According to PBEsol, cubic perovskite CsMgF3 has an isotropic shear modulus μ (Hill approximation) of 41.55 GPa, an aggregate Young's modulus Y (VRH) of 104.5 GPa, a second-order elastic constant C11 of 111.8 GPa, a second-order elastic constant C12 of 51.67 GPa and a second-order elastic constant C44 of 51.62 GPa.
At the PET-OMAD-S (machine-learned potential) level, ordered In0.5Sc0.5N [#122] shows a bulk modulus K of 136 GPa.
At the revPBE level, Rb2N2O3S3 [#6] shows a cell volume per atom of 25 A^3/atom.
At the PBEsol level, Al2B3N5 [#5] (+1.5% biaxial strain in the (001) plane) shows an a of 8.720 Å, a b of 4.016 Å, a unit cell dimension c of 6.117 Å, a density of 3.376 g/cm³, an average nearest-neighbor distance of 1.649 Å and a minimum first-shell distance around Al of 1.849 Å.
According to r2SCAN, Ag2PdO2 [#71] (at 2 GPa) has a calculated lowest direct band-gap energy E_dir of 1.134 eV.
According to PET-OMat-S (machine-learned potential), RuCo3NiSi10 [#8] has a formation energy from the elements of -0.4 eV/atom.
At the r2SCAN level, ordered Cd0.2Hg0.4Zn0.4S [#44] (+1.5% biaxial strain in the (010) plane) shows a calculated bandgap energy of 1.0 eV.
At the SevenNet-0 (machine-learned potential) level, a 2D sheet of CuCl2 (-1.5% uniaxial strain in its plane, at right angles to a shortest lattice vector) shows a ΔE vs. the undeformed cell of 0.218 meV/atom and a uniaxial stress (tension positive) of -0.112 N/m.
At the SevenNet-l3i5 (machine-learned potential) level, IrSn2 [#225] (at 2 GPa) (remark: without LO-TO splitting) shows a highest-frequency Γ mode without LO–TO splitting of 99 cm^-1.
According to r2SCAN, HfZrCN [#160] has a formation energy from the elements of -1.6 eV/atom.
At the PBE level, Al2PSb [R3m] (+1% biaxial strain in the (0001) plane) shows an a of 4.181 Å, a unit cell dimension c of 20.29 Å, a density of 3.352 g/cm³, an average nearest-neighbor distance of 2.477 Å, a minimum first-shell distance around Al of 2.390 Å and a largest Al–ligand distance in the first coordination shell of 2.679 Å.
At the LDA level, Ga5BN4Sb2 [#156] (remark: doubtful: it includes the strain energy of another functional's geometry) shows a formation energy from the elements of -0.3 eV/atom.